DFT results

ScPt4Al3 (space group R-3m), neutral Pt-on-Sc antisite, 32-atom cell
functional: GGA-PBEsol
density of states within about 0.4 eV of the Fermi energy: 0.321 states/eV per atom

orthorhombic La5Rh2Bi (space group Fmmm, #69), neutral Bi_i, supercell size: 32 atoms, reference: pure elements
functional: HSE06
remark: doubtful: it includes the strain energy of another functional's geometry
formation energy E_f: -1.01 eV

Cr9Ru4 (space group R-3m), Co substituting for Ru (16-fold site), 1 in 16
functional: r²SCAN
lattice parameter along the a axis: 4.629 Å
cell length c: 25.36 Å
mean distance between the dopant and its 16 nearest neighbours: 2.732 Å
volume change per atom: -0.426 %

rhombohedral Hf6InN (space group R-3, #148)
functional: r²SCAN
lattice parameter along the a axis: 8.466 Å
cell length c: 7.593 Å
density: 12.68 g/cc
average nearest-neighbor distance: 2.342 Å
shortest nearest-neighbor distance: 2.233 Å

(1 0 0)-oriented monoclinic BaMnAs2O8 surface (space group C2/m, #12), 12.1 Å thick film
functional: r²SCAN
remark: not the ground state
computed band-gap energy: 0.83 eV

double perovskite calcium orthotellurate, Pb_Ca (6-fold site), 1 in every 12 substituted
functional: HSE06
computed width of the largest electronic gap close to EF: 4.355 eV
computed ε(lowest unoccupied) − ε(highest occupied): 4.355 eV

orthorhombic VGe3O8 (space group Immm, #71)
functional: r²SCAN
remark: doubtful
effective mass of electrons: 2.99 m₀

MgIn2Se4 (space group I-4), I substituting for Se, 1 in 20
functional: optB88-vdW
remark: doubtful: it includes the strain energy of another functional's geometry
ΔE_sub: 0.70 eV

orthorhombic Au2Ag (space group Pnma, #62)
functional: HISS
computed band-gap energy: 0.00 eV

(10-10)-oriented rhombohedral CaAg4ZnGa2 surface (space group R-3m, #166), 3.9 Å thick film
functional: GGA-PBEsol
remark: doubtful
work function: 3.48 eV

As2Se3 (space group C2/m), Re substituting for As (6-fold site), 1 in 12
functional: MS2
remark: doubtful: it includes the strain energy of another functional's geometry
ΔE_sub: 1.04 eV

monoclinic copper germanium telluride (Cu2GeTe3) (space group Cc, #9)
functional: GGA-PBEsol
density of states within about 0.4 eV of the Fermi energy: 0.258 states/eV per atom

rutile germanium dioxide (space group P42/mnm, #136), Te_Ge, 1 in every 16 substituted
functional: LDA
computed width of the largest electronic gap close to EF: 0.952 eV
computed ε(lowest unoccupied) − ε(highest occupied): 0.952 eV
experiment: undoped GeO2 (rutile, P42/mnm): band gap 4.68 eV

monoclinic ZrSnSe4 (space group P21/m, #11), 2D form, 1 layer thick
functional: LDA
ionization potential: 6.02 eV

tetragonal magnesium boron nitride (Mg3BN3) (space group P4/mmm, #123), Ni_B, 1 in every 4 substituted
functional: PET-OMat-S (machine-learned potential)
ΔE_sub: 3.26 eV

(1 1 0)-oriented orthorhombic NbPdSi surface (space group Pnma, #62), 9.7 Å thick film
functional: r²SCAN
work function: 4.17 eV